Calculated properties

(001)-oriented MgScZn<sub>3</sub> surface (Cmcm, orthorhombic), 6.5 Å film; r2SCAN+rVV10 (remark: doubtful); N(E) within ~0.2 eV of E<sub>F</sub> 0.672 states/eV per atom
Cs<sub>2</sub>MoOBr<sub>5</sub> (I4mm, tetragonal), substitutional nitrogen impurity at the oxygen site, 1 in 4; DFT-HSE06; substitution energy E<sub>sub</sub> 3.41 eV
(100)-oriented BaMg<sub>2</sub>Ge<sub>2</sub> surface (I4/mmm, tetragonal), 6.9 Å film; DFT-PBEsol; N(E) within ~0.2 eV of E<sub>F</sub> 0.517 states/eV per atom
K<sub>3</sub>TiCl<sub>6</sub> (R-3, rhombohedral); DFT-HSE06; formation energy -2.04 eV per atom
HfZr4Ag (P4/mmm), (110) surface, 4.4 Å film; DFT-PBEsol; work function φ 3.96 eV
SrRh<sub>2</sub>B<sub>2</sub>N (I4/mmm, tetragonal), neutral antisite boron on the nitrogen sublattice, 30-atom cell, from the pure elements; TM (remark: doubtful: it includes the strain energy of another functional's geometry); E<sub>form</sub> 3.12 eV
NiSn<sub>3</sub> (P6<sub>3</sub>/m, hexagonal); PET-OMat-S (machine-learned potential); average volume per atom 22.8 Å³ per atom
rock-salt InAs (Fm-3m), Cu substituting for In, 1 in 16; DFT-r2SCAN; N(E) within ~0.4 eV of E<sub>F</sub> 0.522 states/eV per atom
(010)-oriented GeSiN<sub>2</sub>O surface (Cc, monoclinic), 11.3 Å film; DFT-PBEsol; surface energy γ 1.90 J/m^2
(11-20)-oriented MoRu<sub>4</sub>Co surface (P-6m2, hexagonal), 6.7 Å film; DFT-r2SCAN; average distance from each atom to its closest neighbor 2.538 Å; z<sub>max</sub> − z<sub>min</sub> of the slab's atomic positions 5.457 Å; shortest interatomic distance d<sub>min</sub> 2.392 Å
Au<sub>3</sub>InBi<sub>2</sub> (C2/m, monoclinic); HISS (remark: doubtful); N(E) within ~0.4 eV of E<sub>F</sub> 0.263 states/eV per atom
Y<sub>2</sub>Hf<sub>2</sub>N<sub>3</sub> (C2/m, monoclinic), neutral yttrium-site vacancy, 35-atom cell; HISS; N(E) within ~0.4 eV of E<sub>F</sub> 0.289 states/eV per atom
Ca<sub>4</sub>N<sub>2</sub>ClI (R-3m, rhombohedral), neutral iodine-site vacancy, 32-atom cell; DFT-PBEsol (remark: doubtful: the moment doesn't fit the electron count, so bands are partly filled on this k-mesh); total spin moment per cell 0.778 μ_B; maximum site-projected spin moment 0.015 μ_B
half-Heusler ScNiSb (F-43m), Hf substituting for Sc, 25% Hf; DFT-r2SCAN; cell length a 6.078 Å; average nearest-neighbor distance at the 4-coordinate dopant site 2.589 Å; volumetric strain based on volume per atom -0.293 %
(100)-oriented IrIn surface (C2/m, monoclinic), 6.5 Å film; DFT-PBEsol (remark: doubtful: the cells may differ in a second way, such as a distortion that only some of them made, so their differences needn't come from the stated change); N(E) within ~0.2 eV of E<sub>F</sub> 0.637 states/eV per atom
TiS<sub>2</sub> (titanium disulfide) (I4<sub>1</sub>/amd, tetragonal), substitutional molybdenum impurity at the titanium site, 1 in 8; vdW-DF3-opt1 (remark: doubtful: it includes the strain energy of another functional's geometry); substitution energy E<sub>sub</sub> 2.42 eV
(100)-oriented Mg<sub>2</sub>Cd<sub>3</sub>Te<sub>5</sub> surface (Imm2, orthorhombic), 4.6 Å film; DFT-HSE06; IP 6.13 eV
Ag<sub>3</sub>NO<sub>3</sub>Se (R3c, rhombohedral), substitutional antimony impurity at the selenium site, 1 in 4; DFT-PBEsol (remark: doubtful); substitution energy E<sub>sub</sub> -0.73 eV
Ga<sub>2</sub>B<sub>2</sub>As<sub>3</sub>Sb (P1, triclinic); DFT-PBEsol; reflectivity at 589 nm 41.15 %; RI at 589 nm 4.487; extinction coefficient κ (λ = 589 nm) 0.625; RI at 193 nm 1.192; extinction coefficient κ (λ = 193 nm) 2.786
Tl<sub>3</sub>CdSb (P2<sub>1</sub>/m, monoclinic); DFT-PBEsol; theoretical energy band gap 0.00 eV
AuAg<sub>4</sub>Ga (Amm2, orthorhombic), neutral antisite gold on the gallium sublattice, 36-atom cell; DFT-r2SCAN; N(E) within ~0.4 eV of E<sub>F</sub> 0.258 states/eV per atom
2H-molybdenum ditelluride, substitutional lanthanum impurity at the molybdenum site, 1 in 8; r2SCAN+rVV10; total spin moment per cell 3 μ_B; maximum site-projected spin moment 0.616 μ_B
Hf<sub>3</sub>GaN<sub>2</sub> (P6<sub>3</sub>/mmc, hexagonal); r2SCAN+SOC; N(E) within ~0.4 eV of E<sub>F</sub> 0.346 states/eV per atom
Ti<sub>8</sub>N<sub>3</sub>O (C2/m, monoclinic), neutral interstitial nitrogen, 36-atom cell; PBEsol+DMFT; largest screened d-shell local moment in the paramagnetic phase 0.108 μ_B; highest instantaneous on-site magnetic moment of the d electrons 1.552 μ_B
CaC<sub>2</sub>N<sub>2</sub>S<sub>2</sub> (P-1, triclinic), substitutional indium impurity at the calcium site, 1 in 6; HISS (remark: doubtful: the cell isn't fully relaxed); theoretical largest energy gap near the Fermi level 2.304 eV; theoretical electronic gap between occupied and empty levels 1.021 eV; total spin moment per cell 1 μ_B; maximum site-projected spin moment 0.376 μ_B
Sr2AuAl7 (P4mm), Ga substituting for Al (site 1 of 5), 1 in 28; DFT-r2SCAN; substitution energy E<sub>sub</sub> -0.33 eV
(001)-oriented LaPdIn<sub>2</sub> surface (Cmcm, orthorhombic), 11.2 Å film; DFT-HSE06; work function φ 3.81 eV
tavorite LiFeSO<sub>4</sub>F (P-1, triclinic), substitutional tellurium impurity at the sulfur site, 1 in 4; HISS; theoretical electronic gap between occupied and empty levels 2.236 eV; total spin moment per cell 2 μ_B; maximum site-projected spin moment 4.128 μ_B
CuZnGaSe3 (Cm); DFT-PBEsol; theoretical electronic gap between occupied and empty levels 0.043 eV
Lu<sub>3</sub>Sc<sub>3</sub>In<sub>2</sub>O (Fmm2, orthorhombic); MACE-MPA-0 (machine-learned potential); polycrystalline shear wave velocity 2.356 km s⁻¹; θ<sub>D</sub> from elastic constants 277.3 K
Ti<sub>2</sub>Co<sub>2</sub>Pd (P4/mbm, tetragonal); DFT-r2SCAN; cell length a 6.787 Å; c-axis lattice parameter 2.882 Å; theoretical density 8.007 g/cm³; average distance from each atom to its closest neighbor 2.475 Å; shortest interatomic distance d<sub>min</sub> 2.428 Å
Mg2Ru2Sn (P4/mbm), (100) surface, 6.6 Å film; DFT-r2SCAN; average distance from each atom to its closest neighbor 2.541 Å; z<sub>max</sub> − z<sub>min</sub> of the slab's atomic positions 5.240 Å; shortest interatomic distance d<sub>min</sub> 2.315 Å